Computed values

## Ga3AlSe2S2 (P3m1), neutral Ga-on-Se antisite (site 1 of 2), 32-atom cell, from the pure elements
SevenNet-l3i5 (machine-learned potential) results
remark: doubtful: it includes the strain energy of another functional's geometry
formation energy: 2.37 eV

## Cu3Si2(10-11) (R-3m), 9.3 Å thick film
HISS results
density of states within about 0.2 eV of the Fermi level: 0.222 states/eV per atom

## Zn2SnSi2O8 (C2/m), neutral H interstitial, 26-atom cell, from the pure elements
r²SCAN+rVV10 results
formation energy: 1.18 eV

## TaRuSi (Pnma), neutral Ru-on-Ta antisite, periodic cell with 24 atoms
optPBE-vdW results
density of states within about 0.4 eV of the Fermi level: 0.563 states/eV per atom